Calculated properties

* ordered NaGa0.5Al0.5O2 (I-4): LDA elastic tensor component C33 72.24 GPa, elastic tensor component C44 59.92 GPa, Voigt-Reuss-Hill Poisson ratio ν_VRH 0.315, longitudinal wave speed cL in a polycrystal 6.007 km s⁻¹, aggregate shear-wave velocity VS 3.123 km s⁻¹, θD from elastic constants 453.3 K
* LaGa2Sb (P4/mmm): PBEsol elastic tensor component C33 99.78 GPa, elastic tensor component C44 46.27 GPa, Voigt-Reuss-Hill Poisson ratio ν_VRH 0.241, longitudinal wave speed cL in a polycrystal 4.072 km s⁻¹, aggregate shear-wave velocity VS 2.378 km s⁻¹, θD from elastic constants 275.6 K
* Ca2Hg2SiGe (P-6m2): PBEsol elastic tensor component C33 52.73 GPa, elastic tensor component C44 30.56 GPa, Voigt-Reuss-Hill Poisson ratio ν_VRH 0.248, longitudinal wave speed cL in a polycrystal 3.711 km s⁻¹, aggregate shear-wave velocity VS 2.148 km s⁻¹, θD from elastic constants 249.4 K
* LaPt3Cu2 (P6/mmm): PBEsol elastic tensor component C33 299.2 GPa, elastic tensor component C44 66.19 GPa, direction-averaged ωp 4.380 eV, ab-plane unscreened plasma frequency 3.886 eV, free-carrier plasma energy in the c direction 5.230 eV, ⟨ρλ⟩ (orientational average) 14.06 10⁻¹⁶ Ω m²
* VSe4 (P4/mcc): SG4 elastic tensor component C33 128.3 GPa, elastic tensor component C44 21.48 GPa, Voigt-Reuss-Hill Poisson ratio ν_VRH 0.244, longitudinal wave speed cL in a polycrystal 4.166 km s⁻¹, aggregate shear-wave velocity VS 2.425 km s⁻¹, θD from elastic constants 294.2 K
* HfZrTiN3 (P-3m1): PBEsol elastic tensor component C33 455.6 GPa, elastic tensor component C44 205.9 GPa, Voigt-Reuss-Hill Poisson ratio ν_VRH 0.243, longitudinal wave speed cL in a polycrystal 7.410 km s⁻¹, aggregate shear-wave velocity VS 4.319 km s⁻¹, θD from elastic constants 644.1 K
* Zr5MoC2N4 (P-6m2): PBEsol elastic tensor component C33 499.6 GPa, elastic tensor component C44 98.12 GPa, Voigt-Reuss-Hill Poisson ratio ν_VRH 0.280, longitudinal wave speed cL in a polycrystal 7.621 km s⁻¹, aggregate shear-wave velocity VS 4.211 km s⁻¹, θD from elastic constants 614.7 K
* NaLa2NbO6 (R3): PBEsol elastic tensor component C33 73.80 GPa, elastic tensor component C44 43.58 GPa, Voigt-Reuss-Hill Poisson ratio ν_VRH 0.232, longitudinal wave speed cL in a polycrystal 4.717 km s⁻¹, aggregate shear-wave velocity VS 2.786 km s⁻¹, θD from elastic constants 381.0 K
* Zn3S2Te (I-4m2): PBEsol elastic tensor component C33 88.17 GPa, elastic tensor component C44 37.82 GPa, Voigt-Reuss-Hill Poisson ratio ν_VRH 0.310, longitudinal wave speed cL in a polycrystal 4.649 km s⁻¹, aggregate shear-wave velocity VS 2.440 km s⁻¹, θD from elastic constants 290.3 K
* Y2NiN2 (I4/mmm): PBEsol elastic tensor component C33 350.8 GPa, elastic tensor component C44 62.93 GPa, ρλ figure of merit for basal-plane transport 70.60 10⁻¹⁶ Ω m², Voigt-Reuss-Hill Poisson ratio ν_VRH 0.254, longitudinal wave speed cL in a polycrystal 6.632 km s⁻¹, aggregate shear-wave velocity VS 3.806 km s⁻¹
* Zr2PdZn3In2 (P-4m2): PBEsol elastic tensor component C33 131.8 GPa, elastic tensor component C44 36.78 GPa, Voigt-Reuss-Hill Poisson ratio ν_VRH 0.395, longitudinal wave speed cL in a polycrystal 4.160 km s⁻¹, aggregate shear-wave velocity VS 1.730 km s⁻¹, θD from elastic constants 224.4 K
* Ti2RhPtGe2 (P-6m2): HSE06 elastic tensor component C33 229.5 GPa, elastic tensor component C44 32.77 GPa, Voigt-Reuss-Hill Poisson ratio ν_VRH 0.362, longitudinal wave speed cL in a polycrystal 5.135 km s⁻¹, aggregate shear-wave velocity VS 2.388 km s⁻¹, θD from elastic constants 325.8 K